DFT results

RbIn4Br5 (space group R-3m) by r2SCAN+rVV10 → crystallographic density Dx 4.33 g/cc, formation energy with respect to competing phases 73 meV/atom, cohesive energy per atom 2.81 eV atom⁻¹
YPd2Al3 (space group P6/mmm) by r2SCAN meta-GGA → crystallographic density Dx 6.08 g/cc, formation energy with respect to competing phases -35 meV/atom, cohesive energy per atom 4.76 eV atom⁻¹, density of states at the Fermi energy 0.38 per eV per atom
tetragonal ThHS (space group P4/nmm) by DFT (PBEsol) → crystallographic density Dx 9.22 g/cc, density of states at the Fermi energy 0.54 per eV per atom
orthorhombic H₂Si₂O (space group Pmmn) by r2SCAN+rVV10 → crystallographic density Dx 1.61 g/cc, formation energy with respect to competing phases 234 meV/atom, cohesive energy per atom 4.12 eV atom⁻¹ [expt.: H2Si2O (phase not stated): density 1.32 g/cm³ (293 K)]
trigonal NiHfSe₂ (space group P3m1) by r2SCAN+rVV10 → V/N 19.0 A^3/atom
CsRbAu (space group Cmcm) by r2SCAN meta-GGA → V/N 54.3 A^3/atom
Tl2Ga2Sb2O7 (space group P-3m1) by r2SCAN meta-GGA → electron density-of-states effective mass 0.95 m0, lightest principal electron mass 0.59 m0, electron effective mass in the heaviest direction 0.64 m0, energy separation to the next conduction band at the CBM 1.22 eV, hole density-of-states effective mass 16.61 m0, mh* along the lightest direction 6.35 m0
orthorhombic PdAsH (space group Imma) by DFT (PBEsol) → enthalpy of formation -0.14 eV atom⁻¹